When Mg₃Sb₂ in P-3m1 is calculated with HSEsol, the net moment is 0.00 μB/atom.

When P₂S₈ in C2/c is calculated with r2SCAN+D4, the calculated least direct gap is 1.90 eV.

We ran r2SCAN on BiSnSbO6 in P6322 and found that its volume is 13.9 Å³/atom.

When N₃PSi in Cc is calculated with r2SCAN, the shear modulus is 116.6 GPa and the Young's modulus is 277 GPa.

When F₇LiVZn in P-1 is calculated with r2SCAN+U (remark: the magnetic order is undecided), the net moment is 0.10 μB/atom.

When AlC₂LiO₆ in P-31c is calculated with r2SCAN, the energy of formation is -2.08 eV/atom.

When CuGaI₄ in I-4 is calculated with r2SCAN+D4, the energy of formation is -0.46 eV/atom.

We ran r2SCAN on Br₃PbRb in Pnma and found that its density is 4.90 g/cm³, its energy above competing phases is -5 meV/atom and its cohesive energy is 2.98 eV/atom.